compound  symmetry  case  theory  remark  result
α-cristobalite SiO2(101) with a single-silanol density of 4.9 nm⁻²  -  band of the rock of CH3 bonded to N (mixed with the antisymmetric N-C stretch of CH3 bonded to N; the 3rd highest in wavenumber of 3 such; 6 modes per cell) at the reacting site after the step Mg-O-H* + Hf(NMe2)4 → Mg-O-Hf(NMe2)3* + HNMe2 (earlier: MgCp2 binds at O-H and loses Cp as CpH, then H2O replaces the grafted group's Cp with OH, releasing CpH), 1.6 nm² cell  r2SCAN+rVV10  the product may have lower forms  share of the named motion in the band 80 %
bare monoclinic ZrO2(-111)  -  O atom (bonded to C and Al, and to Zr of the surface) of intact adsorbed AlMe2(OiPr), coverage 0.75 per nm²  r2SCAN on r2SCAN+rVV10 geometries  -  Bader charge of O (ground state) -1.36 e; Bader charge of O (with the core hole, counting its charge) -0.80 e; adsorbate's gain of Bader electrons with the core hole (which overstates the charge transfer) 0.18
gaseous Sc(NEtMe)2(OH)⁺  -  doublet, rearranged, cation of: bis(ethylmethylamido)(hydroxo)scandium  ωB97X-D3(BJ)  -  shortest Sc-N distance 1.930 Å; Sc-O distance 1.842 Å
yttrium aluminum garnet (Y3Al5O12)  -  point defect Ag(Y)  r2SCAN with HSE06 band edges  less sure for a partly filled d or f shell; the carriers may be the host's own; a charge may not be stable; the host's gap may be too narrow  transition level above valence band (+2/+1) 0.58 eV; transition level below conduction band (+2/+1) 5.67 eV
fluorinated m-HfO2(-111) at a coverage of 18.3 F atoms nm⁻²  -  surface Hf atom (bonded to 3 O, 4 F and H; 2.2 Å below the adsorbate-free surface's top heavy atom) beside intact adsorbed Si2H6, coverage 0.76 per nm²  HSE06 ΔSCF on r2SCAN+rVV10 geometries  its lab check passed, but had no case like this; the surface is metastable, as it has a lower form; its calibration, in a metal, may not carry over; less sure, as electrons probably drifted into a level that the hole pulls down; less sure for a transition metal in a compound  core-level Hf 4f7/2 binding energy (from the vacuum level of the adsorbate-free surface, calibrated to one measured line) 24.87 eV
amorphous oxide of In and Zn in the atomic ratio 1:5  -  78 O atoms, defect-free, quenched sample 6  LAK on r2SCAN geometries  such values missed their lab check; a learned potential made the glass  mean size of the quadrupole coupling C_Q of ¹⁷O (over all) 2.42 MHz; mean size of the quadrupole coupling C_Q of ¹⁷O (over the 8 bonded to 3 metals) 3.28 MHz; mean size of the quadrupole coupling C_Q of ¹⁷O (over the 69 bonded to 4 metals) 2.34 MHz
reaction Si2H6* → SiH3SiH2* + H* on Si-terminated PtSi(011) (axes b < a < c) precovered with 4.4 PF3 per nm²  -  1.58 nm² cell  rev-vdW-DF2  this method missed its lab check on clean surfaces' barriers; the layer rearranges into a lower form than its reference; the layer has a lower arrangement that the search missed; the barrier may be too high, as the path starts above the reactants' lowest state; counts from the reactant's rearranged layer; the top may be too high, as its layer is in a higher form than the reactant's; the search may have missed a lower arrangement of the layer  activation barrier from the adsorbed reactant 1.36 eV
amorphous oxide of Ga and Zn in the atomic ratio 5:1  -  O atom (bonded to 3 Ga; 2.50 Å from the defect) at an O vacancy (charge +2; the missing O was bonded to 3 Ga; nearest metals Ga at 1.9 Å, Ga at 2.2 Å, Ga at 2.3 Å, Ga at 3.0 Å and Ga at 3.5 Å)  DFT-r2SCAN  not checked against measurements; a learned potential made the glass; without the cell's charged background, about 0.2 eV higher per unit of positive charge; with the core hole its sign may differ  initial-state O 1s binding-energy shift (relative to its element's mean in the defect-free film) -0.27 eV; initial-state O 1s binding-energy shift (relative to the same atom without the defect) 0.28 eV
surface reaction SiH3CH3_ad → SiH2CH3_ad + H_ad on Si-terminated WSi2(112) (tetragonal phase) in the presence of 12.9 coadsorbed O per nm²  -  1.24 nm² cell  harmonic transition-state theory on r2SCAN+rVV10//rev-vdW-DF2  the same calculation in rev-vdW-DF2 missed its lab check on clean surfaces' barriers; the surface itself rearranges; may include a further rebuilding of the surface  log10 of the forward rate constant in s⁻¹ (200 °C) -1.6; log10 of the forward rate constant in s⁻¹ (300 °C) 0.8; log10 of the forward rate constant in s⁻¹ (400 °C) 2.5; log10 of the backward rate constant in s⁻¹ (300 °C, per site at unit coverages) -0.8; log10 of the reaction probability per collision from the gas (300 °C, if the layer doesn't block it) -9.8
a-Si3N4 whose surface holds 4.3 F and 4.3 NH per nm²  -  C atom (in C2H3O2; bonded to 3 H and C) of reacted acetic acid (split into C2H3O2 (on Si) and H (on N)), coverage 0.86 per nm²  PBEsol ΔSCF on r2SCAN+rVV10 geometries  its lab check passed, but had no case like this; one small patch, and a learned potential made the glass; the surface is metastable, as it has a lower form; other products may be lower  core-level C 1s binding energy (from the vacuum level of the adsorbate-free surface, calibrated to one measured line) 290.63 eV
amorphous In-Zn oxide (In:Zn = 1:1)  -  O atom (bonded to 3 In and 1 Zn; 3.54 Å from the defect) at interstitial H (charge -1; as a hydroxyl; nearest metals Zn at 2.3 Å, Zn at 2.5 Å, In at 2.8 Å, Zn at 3.3 Å and In at 3.3 Å)  DFT-r2SCAN  such values missed their lab check; a learned potential made the glass; it may ionize in a larger cell; metals trap two of the electrons, and in HSE06 such forms are almost never as stable as charge +1  quadrupole coupling C_Q of ¹⁷O 1.24 MHz; field-gradient asymmetry η 0.26
otherwise uncovered silicon (001) surface with 2×1 periodicity  -  reaction Ge2H5* → GeH2* + GeH3* (decomposition of an adsorbed fragment; the group's GeH3 moves to a surface Si atom that is bonded to its site, and its Ge atom bonds to a surface Si atom that is bonded to its site) at neighbouring atoms of two dimers in one row (Si-Ge2H5 and Si-H), 2.36 nm² cell  rev-vdW-DF2//r2SCAN+rVV10  not checked against measurements; a state with two lone dangling bonds may have a lower, spin-polarized form; other bonds change too; the reference surface relaxed to a lower form  reaction energy 0.14 eV
Si₂=N• dangling bond with added H near the polar-face Si3N4/GaN interface  -  3.4 Å into the amorphous Si3N4 from interface 2, the N face, (000-1), of GaN against Si3N4  HISS  one site in one model; a lower structure may be missing; a form with H as a separate proton is probably lower; not checked against measurements  binding energy (positive if bound) relative to a free H atom (charge 0 before and after) 4.51 eV
H:Si0.5Ge0.5(100)-2×1 with both atoms of every dimer singly H-terminated  -  band of the skeletal bend at N bonded to two C and Hf (mixed with the skeletal bend at Hf bonded to three N and Si; 3 modes per cell) at the reacting site after the step Si-H* + Hf(NEtMe)4 → Si-Hf(NEtMe)3* + HNEtMe, 1.2 nm² cell  rev-vdW-DF2  one random arrangement of the alloy; the product may have lower forms  harmonic wavenumber (intensity-weighted mean) 413 cm-1
gas-phase reaction Zn(C2H5)(NH2) + NH3 → Zn(NH2)2 + C2H6  -  -  CCSD(T)//ωB97X-D3(BJ)  the same calculation in ωB97M-V missed its lab check on activation energies; its basis overbinds saddles with such heavy atoms, so the barrier is probably too low  activation enthalpy at 298 K (from separated reactants, singlet path) 101.5 kJ/mol
crystalline Si3Ge (P-4m2) with 7.5×10²⁰ cm⁻³ of Tl impurities at 2.08% Si-site occupancy  -  ordered alloy, periodic array of neutral dopants, site beside 2 Si and 2 Ge, at the undoped r2SCAN lattice, site symmetry mm2, no spin-orbit coupling  DFT-r2SCAN  not checked against measurements; another form is close in energy, and other methods may prefer it  Fermi level below the valence band edge (undoped host with as many holes in rigid bands) 0.285 eV; density of states at the Fermi level (undoped host with as many holes in rigid bands) 4.4e+21 per eV per cm³
reaction AlH3(N(CH3)3)* → AlH2(N(CH3)3)* + H* on Al-terminated Al3Ti(110) precovered with 15.0 F per nm²  -  1.4 nm² cell  harmonic transition-state theory on rev-vdW-DF2  this method missed its lab check on clean surfaces' barriers; the layer has a lower arrangement that the search missed; the barrier may be far too high, as the path may not begin at the reactant's lowest pose; the surface itself rearranges; counts from the reactant's rearranged layer; the top may be too high, as its layer is in a higher form than the reactant's; may include a further rebuilding of the surface; any barrier to entering the layer is left out; may be too fast, as any rise to the separated fragments isn't counted  log10 of the reaction probability per collision from the gas (300 °C, if the layer doesn't block it) -7.2
4-layer GaSe with AbbA BccB CbbC BccB stacking  -  sites lettered from the bottom, anions in capitals  r2SCAN+rVV10  not checked against measurements  mean electrostatic potential at layer 2's atoms minus layer 1's (from the bottom) -11.3 mV; electron transfer upward from layer 1 to layer 2 0.59 ×10¹² cm⁻²; mean electrostatic potential at layer 3's atoms minus layer 2's (from the bottom) 1.5 mV; electron transfer upward from layer 2 to layer 3 -0.01 ×10¹² cm⁻²; mean electrostatic potential at layer 4's atoms minus layer 3's (from the bottom) -7.8 mV; electron transfer upward from layer 3 to layer 4 0.09 ×10¹² cm⁻²
Cl-doped cubic SrTiO3 (Pm-3m) with 4.17% of the O sites substituted (2.1×10²¹ cm⁻³)  -  periodic array of neutral dopants, at the undoped r2SCAN lattice, no spin-orbit coupling  LAK on r2SCAN geometries  the same calculation in HSE06 missed its lab check; forms that distort the whole host were lower  optical effective mass (undoped host with as many electrons in rigid bands) 0.818 m_e; unscreened plasma energy (undoped host with as many electrons in rigid bands) 1.88 eV
Mg3CdTe4  P-43m  Be on Mg's site, an ordered alloy  DD-RSH-CAM  -  distance from the Be atom to its nearest neighbour, Te (charge +2) 2.39 Å; displacement of the Be atom from the lattice site (charge +2) 0.39 Å
monoclinic Ga2O3  -  point defect Ir(Ga), in its lowest form at each charge  DFT-r2SCAN  the supercell may bias an open shell's anisotropy; not checked against measurements  slope of the formation energy with tensile biaxial strain in the (001) plane (charge +2, Fermi level at the valence band top) -44 meV/%; slope of the formation energy with tensile strain under uniaxial stress along [100] (charge +2, Fermi level at the valence band top) 21 meV/%
interstitial F at the coincidence interface of tetragonal MoSi2(110) with bcc Ta(110)  -  most stable interstitial site, one solute atom per 1.06 nm², matched at 3:7 surface cells, rotated by 24.7°, Ta strained by 1.4% and -3.1%  DFT-r2SCAN  not checked against measurements; an idealized interface, with no sites tried inside the Ta  segregation energy from an interstitial site in bulk MoSi2 (negative if bound) -4.12 eV
arsenic dangling bond with two Ga neighbours and one Al neighbour plus an added F atom, near an Al2O3/GaAs(001) (As-terminated) interface  -  1.0 Å into the GaAs from interface 2, the lower As-terminated (001) face of GaAs against Al2O3  DFT-HSE06  one site in one model; a lower structure may be missing; the passivant doesn't stay bonded at the defect; includes a wider rearrangement of the stack; the defect moves or rebonds away from this site; this method missed its lab check  transition level above valence band of GaAs (-1/-2) 0.81 eV
Si dangling bond (backed by two Si and one O) with added S near the interface of SiO2 on Si0.75Ge0.25(001) strained to Si  -  0.8 Å into the Si0.75Ge0.25 from interface 2  HISS  one site in one model; the site was built around H, so may be tight; a lower structure may be missing; the passivant also bonds to other atoms; not checked against measurements  passivation reaction energy (negative if exothermic) exchanging atoms with orthorhombic S8 (Fermi level at mid-gap of Si0.75Ge0.25) -0.16 eV; passivation reaction energy (negative if exothermic) from H2S, releasing H2 (Fermi level at mid-gap of Si0.75Ge0.25) 0.33 eV
reaction Al(N(CH3)2)3* → Al(N(CH3)2)2* + N(CH3)2* on Al-terminated θ-CuAl2(001) precovered with 2.2 Me-amd per nm²  -  1.83 nm² cell, Me-amd: N,N'-dimethylacetamidinate  optB88-vdW//rev-vdW-DF2  the same calculation in rev-vdW-DF2 missed its lab check on clean surfaces' barriers; the layer has a lower arrangement that the search missed; the layer rearranges into a higher form than its reference, and a lower one may exist; any barrier to entering the layer is left out  energy of the transition state relative to the gas-phase reactant -0.97 eV
near-interface Ga dangling bond backed by three As, Al2O3 on In0.5Ga0.5As(110)  -  1.2 Å into the In0.5Ga0.5As from interface 1, the upper (110) face of In0.5Ga0.5As against Al2O3, total charge -1, reaction: Ga-H + H in a bond of the channel → bare Ga + H2  HISS  one path at one site in one model; the bonds that change differ from those named; not checked against measurements  energy of the initial state relative to the neutral dangling bond alone, H2 in the gas and an electron at the conduction edge of In0.5Ga0.5As 0.44 eV; energy of the transition state relative to the neutral dangling bond alone, H2 in the gas and an electron at the conduction edge of In0.5Ga0.5As 1.49 eV
bixbyite In2O3  -  point defect Si(O), charge +4, Si relaxed off the site, like an interstitial beside a vacancy, no free-carrier scattering, 1e20 defects/cm³  r2SCAN + T-matrix and Boltzmann transport  this method missed its lab check on dopants that give free carriers  lattice thermal conductivity at 300 K (with only the defect's mass change) 13.4 W/(m K)
bulk InSb (F-43m) in which 6.25% of the antimony sites are occupied by carbon (impurity density 9.0×10²⁰ cm⁻³)  -  periodic array of neutral dopants, at the undoped r2SCAN+rVV10 lattice, no spin-orbit coupling  TASK on r2SCAN geometries  not checked against measurements  shift on doping of the lowest level into which the conduction band edge splits -0.360 eV; spectral weight of the lowest level into which the conduction band edge splits 87 %; shift on doping of the second-lowest level into which the conduction band edge splits 1.931 eV; spectral weight of the second-lowest level into which the conduction band edge splits 10 %
AP-stacked bilayer of GaSe-structured GaTe with the AbbA BaaB stacking sequence  -  sites lettered from the bottom, anions in capitals  HSE06 on r2SCAN+rVV10 geometries  not checked against measurements  theoretical band gap 1.58 eV
vapor-phase conversion of RhF6 and Al(C2H5)3 into Rh(C2H5)F5 and Al(C2H5)2F by exchange of ligands  -  -  PBE0-D3(BJ) on a saddle from the learned potential OrbMol-v2  not checked against measurements; DFT didn't confirm this saddle  transition-state electronic energy relative to the separated reactants (quartet path) -245.3 kJ/mol
3C-SiC  -  point defect Zn(Si), 3C polytype, charge 0, spin 1, about C3v symmetry  r2SCAN on HSE06 geometries  such values missed their lab check; not corrected for spin contamination  zero-field splitting D (spin-spin part only) 1851 MHz; size of the zero-field splitting E (spin-spin part only) 0.00 MHz
hexagonal Ti3SiC2  P63/mmc, No. 194  point defect Zn(Si)  RPBE on r2SCAN geometries  not checked against measurements  solution energy (against bulk Zn and bulk Si) 0.67 eV